DFT results

With HSE06-D3(BJ)//r2SCAN+rVV10, we obtain for the reaction O-H* + Ru(EtCp)2 → O-Ru(EtCp)* + EtCpH (Ru(EtCp)2 = bis(ethylcyclopentadienyl)ruthenium) at a full inhibitor layer of trimethoxy(propyl)silane (bound by Si(nPr)(OMe)3 + H* → SiC5H13O2* + CH4O; 2.3 per nm²), less one molecule per cell, on hydroxylated monoclinic ZrO2 (-111) surface with a bridging OH density of 4.5 nm⁻² (A = 1.33 nm² per cell) (remark: not checked against measurements) a transition-state energy relative to the separated reactants of 1.74 eV, a reaction barrier from the adsorbed state of 3.12 eV, a transition-state energy difference between the inhibited and uninhibited surfaces (inhibited − uninhibited, each at its best site) of 0.96 eV, a ΔE, separated reactants → adsorbed products of 1.27 eV and a net reaction energy with reactants and products at infinite separation of 0.88 eV.
With r2SCAN+rVV10, we obtain for the band of the symmetric N-H stretch of weakly hydrogen-bonded NH2 bonded to Al (6 modes per cell) on AlN(0001), with NH2 on three in four of the top Al atoms and NH3 on the rest (1.0 nm² cell) (remark: the slab has an unscreened polarization field; rough for a hydrogen-bonded group) an anharmonicity-corrected wavenumber (Morse model) of 3319 cm⁻¹.
With HSE06 on r2SCAN geometries, we obtain for an In atom (bonded to 5 O; 3.46 Å from the defect) at interstitial H (charge -1; as H on metal; nearest metals Zn at 1.7 Å, Zn at 1.8 Å, In at 2.1 Å, In at 3.1 Å and In at 3.3 Å) in amorphous phase of In-Ga-Zn-O with 2:1:1 cation stoichiometry (remark: such values missed their lab check, which had only other elements; a learned potential made the glass; usually not the lowest form at this charge) a ¹¹⁵In NMR quadrupolar coupling parameter C_Q of -157 MHz.
Calculations on a free-standing [111] NW (diameter 0.44 nm) of ZrN [#225] (Zr5N5 per period, 10 atoms in total) with r2SCAN (remark: magnetic here, unlike the bulk, perhaps spuriously) yield a highest atom-resolved magnetic moment of 0.18 μ_B, a lowest signed atom-resolved magnetic moment (positive along the largest moment) of -0.03 μ_B and a net total of the atom-resolved magnetic moments (10-atom cell) of 0.42 μ_B.
With a collision-limit estimate on ωB97M(2)//PBE0-D3(BJ), we obtain for the gas-phase reaction Co(allyl)(CO)3 → Co(allyl)(CO)2 + CO (remark: not checked against measurements) an upper-limit estimate of log10(k_∞ / s⁻¹) at T = 200 °C of 0.8, an upper-limit estimate of log10(k_∞ / s⁻¹) at T = 300 °C of 3.8 and an upper-limit estimate of log10(k_∞ / s⁻¹) at T = 400 °C of 5.9.
Calculations on an O atom (neighbours Ga at 1.86 Å (which has 4 O), Zn at 1.93 Å (4 O), In at 2.03 Å (6 O); 3.53 Å from the defect) at interstitial H (charge -1; as H on metal; nearest metals Zn at 1.7 Å, Ga at 1.7 Å, Zn at 2.8 Å, Zn at 2.9 Å and Ga at 3.1 Å) in amorphous phase of In-Ga-Zn-O with 5:1:3 cation stoichiometry with r2SCAN (remark: not checked against measurements; a learned potential made the glass; usually not the lowest form at this charge; includes a lasting rearrangement of the glass; without the cell's charged background, about 0.2 eV higher per unit of positive charge; with the core hole its sign may differ) yield an O 1s binding energy shift without final-state effects, relative to the O average in the defect-free film of -0.85 eV and a defect-induced initial-state shift in the O 1s binding energy of the same atom of -1.11 eV.
Calculations on the bcc W(110) / D023 Al3Zr(114) junction (stacking from bottom to top, 16:2 coincidence cell, strain ≤ 1.6%, close-packed rows rotated by 15° from one crystal to the next) with r2SCAN + Landauer transport (remark: this method missed its lab check on sharp joins of pure metals; an idealized interface) yield a resistance–area product (RA) of 2.68 fΩ m², a 1 − T̄ for electrons incident from the lower W (T̄ = mean transmission probability) of 72.7 %, a R̄ for electrons incident from the upper Al3Zr of 43.2 % and a Landauer conductance divided by cross-sectional area of 0.2161 ×10¹⁵ S/m².
Calculations on Al_Hf in a stack of (001)-oriented m-HfO2 between (001)-oriented Ti3AlC electrodes (distance 2.8 Å to the electrode's outermost atomic plane, interface 1, bonds to 6 O, 7.5×10¹³ cm⁻²) with PBEsol (remark: one site in one model; not checked against measurements) yield a ΔE_f at the electrode E_F, fcc Al and hcp Hf as chemical-potential references of 0.97 eV.